DFT results

Calculations on the gas-phase dissociative electron attachment e⁻ + ZnCl(StBu) → Zn(StBu) + Cl⁻ with PBE0-D3(BJ)//ωB97X-D3(BJ) (remark: not checked against measurements) yield a thermochemical threshold energy at 0 K of 0.92 eV.
With r²SCAN-D4//ωB97X-D3(BJ), we obtain for the gas-phase dissociative ionization e⁻ + TeO2Cl → TeO2⁺ + Cl + 2 e⁻ (remark: not checked against measurements) a thermochemical threshold energy at 0 K of 12.05 eV.
With PBE0-D3(BJ)//ωB97X-D3(BJ), we obtain for dissociative electron capture by CH₂=NH in the gas phase to give HCNH⁻ and atomic hydrogen (parent molecule: methanimine) (remark: not checked against measurements) a thermochemical threshold energy at 0 K of 3.68 eV.
With PBE0-D3(BJ)//ωB97X-D3(BJ), we obtain for the gas-phase dissociative ionization e⁻ + PMe2Ph → PMe2 + Ph⁺ + 2 e⁻ (remark: not checked against measurements) a thermochemical threshold energy at 0 K of 11.71 eV.
Calculations on the gas-phase dissociative ionization e⁻ + WO2Me → WO2⁺ + CH3 + 2 e⁻ with B2GP-PLYP-D3(BJ)//ωB97X-D3(BJ) (remark: not checked against measurements) yield a thermochemical threshold energy at 0 K of 11.98 eV.
Calculations on the gas-phase ion-pair formation e⁻ + Mo(C4H6) → Mo⁻ + 1,3-C4H6⁺ + e⁻ (ligand: butadiene) with PBE0-D3(BJ)//ωB97X-D3(BJ) (remark: not checked against measurements; a ground state's spin is unsure) yield a thermochemical threshold energy at 0 K of 9.51 eV.
With PBE0-D3(BJ)//ωB97X-D3(BJ), we obtain for the gas-phase ion-pair formation e⁻ + V(O)Me2 → V(O)Me⁺ + CH3⁻ + e⁻ (remark: not checked against measurements) a thermochemical threshold energy at 0 K of 10.29 eV.
Calculations on the gas-phase dissociative electron attachment e⁻ + SbH2Br → SbHBr⁻ + H with ωB97M-V//ωB97X-D3(BJ) (remark: not checked against measurements) yield a thermochemical threshold energy at 0 K of 0.95 eV.
With ωB97M-V//ωB97X-D3(BJ), we obtain for the gas-phase ion-pair formation e⁻ + TaCl3Br2 → TaCl3Br⁺ + Br⁻ + e⁻ (remark: not checked against measurements) a thermochemical threshold energy at 0 K of 6.69 eV.
With ωB97M-V//ωB97X-D3(BJ), we obtain for ion-pair production in the gas phase (e + MoCl₃(NH₂) → MoCl₃⁺ + NH₂⁻ + e) (remark: not checked against measurements) a thermochemical threshold energy at 0 K of 11.45 eV.
With r²SCAN-D4//ωB97X-D3(BJ), we obtain for the gas-phase dissociative electron attachment e⁻ + Si(nBu)F3 → SiF3 + nBu⁻ (remark: not checked against measurements) a thermochemical threshold energy at 0 K of 4.07 eV.
With PBE0-D3(BJ)//ωB97X-D3(BJ), we obtain for the gas-phase dissociative ionization e⁻ + GaMe3 → GaMe2 + CH3⁺ + 2 e⁻ (remark: not checked against measurements) a thermochemical threshold energy at 0 K of 13.12 eV.
Calculations on the gas-phase ion-pair formation e⁻ + Fe(CO)4(CNMe) → Fe(CO)3(CNMe)⁻ + CO⁺ + e⁻ (CNMe: methyl isocyanide) with B2GP-PLYP-D3(BJ)//ωB97X-D3(BJ) (remark: not checked against measurements; the double hybrid and the other functionals disagree; spin-contaminated) yield a thermochemical threshold energy at 0 K of 16.22 eV.
Calculations on the gas-phase dissociative electron attachment e⁻ + PdCp → Pd⁻ + Cp with B2GP-PLYP-D3(BJ)//ωB97X-D3(BJ) (remark: not checked against measurements; a structure keeps a stray imaginary mode) yield a thermochemical threshold energy at 0 K of 1.44 eV.
Calculations on the gas-phase electron-impact dissociative ionization e + SiHCl₃ → SiCl₃⁺ + H + 2e with CCSD(T)//ωB97X-D3(BJ) (remark: not checked against measurements) yield a thermochemical threshold energy at 0 K of 11.77 eV.
With B2GP-PLYP-D3(BJ)//ωB97X-D3(BJ), we obtain for the electron-attachment-induced fragmentation of vapor-phase MoI₂ into MoI⁻ and neutral I (remark: not checked against measurements) a thermochemical threshold energy at 0 K of 1.34 eV.